When wurtzite AlN with Zn on 4.17% of the cation sites and Sn on 4.17% of the cation sites (stress-free, one quasi-random Al44Zn2Sn2N48 cell, lowest unconstrained path found for polarization reversal in 48 formula units) is calculated with HSE06 on r2SCAN+rVV10 geometries, the calculated energy band gap (at the transition state) is 4.38 eV. We ran transition-state theory with Eckart tunneling on PBE0-D3(BJ)//ωB97X-D3(BJ) on the gas-phase ligand exchange MoI4 + SiH3N(CH3)2 → Mo(N(CH3)2)I3 + SiH3I (remark: not checked against measurements) and found that its log10(k$_{∞}$/cm³ molecule⁻¹ s⁻¹) at 100 °C is -18.8, its log10(k$_{∞}$/cm³ molecule⁻¹ s⁻¹) at 200 °C is -18.1, its log10(k$_{∞}$/cm³ molecule⁻¹ s⁻¹) at 300 °C is -17.7 and its log10(k$_{∞}$/cm³ molecule⁻¹ s⁻¹) at 400 °C is -17.3.